{"compound": "Tl2CuAsO4", "space_group": "P21", "system": "neutral Tl vacancy (4-fold site), 32-atom cell, from the pure elements", "method": "AM05", "remark": "doubtful: it includes the strain energy of another functional's geometry", "formation energy [eV]": 1.68}